Simulation summary

With r2SCAN+D3(BJ), we obtain for a sheet of RhNi3Se8 [P-3m1] (1 layer) a cleavage energy of 0.68 J m⁻².

Calculations on CsPb2Cl5 [Immm, #71] with r²SCAN yield an a-axis lattice constant of 4.366 Å, a b of 7.432 Å and a unit-cell parameter c of 15.44 Å.

With r²SCAN, we obtain for a sheet of Ta2BSe2 [R-3m] (1 layer) a DOS within ~0.2 eV of EF of 0.310 states/eV per atom.

Calculations on MgCu2O3 [Pmmn] with GGA-PBEsol yield a DOS within ~0.4 eV of EF of 0.353 states/eV per atom.

Calculations on the (100) facet of AgInS2 [Pmn2_1, #31] (6.2 Å thick layer) with GGA-PBEsol yield an ionization energy of 5.68 eV.

Calculations on a substitutional Al impurity at the Ga site (AlGa) in Mg2PdGa3 [P6_3/mmc, #194] (1/18 substitution) with optPBE-vdW (remark: doubtful: it includes the strain energy of another functional's geometry) yield a ΔE_sub of -0.23 eV.

With MACE-MPA-0+D3(BJ) (machine-learned potential), we obtain for a neutral Rb vacancy in Rb2PbTe2 [Ibam] (30-atom cell, from the pure elements) (remark: doubtful: it relaxed to a cell whose proportions differ from the given one's by over 8%) an E_f of 2.02 eV.

With rVV10, we obtain for NbW3S5Te3 [P3m1, #156] a DOS within ~0.4 eV of EF of 0.309 states/eV per atom.

With optB88-vdW, we obtain for a substitutional Nb impurity at the Zr site (NbZr) in cubic BaZrO3 [Pm-3m, #221] (1/8 substitution) (remark: doubtful: it includes the strain energy of another functional's geometry) a ΔE_sub of 2.69 eV.

Calculations on the (11-20) facet of MgY2S3 [P-3m1, #164] (7.6 Å thick layer) with r²SCAN yield a DOS within ~0.2 eV of EF of 0.347 states/eV per atom.

With r2SCAN+D3(BJ), we obtain for a substitutional La impurity at the Zr site (LaZr) (next to 6 S) in Hf3Zr2S6Se4 [P3m1, #156] (1/6 substitution) a ΔE_sub of 0.90 eV.

With r²SCAN, we obtain for Ge substituting for Si in Cu2ZnSiSe2Te2 [C2] (1 in 4) a ΔE_sub of 0.21 eV.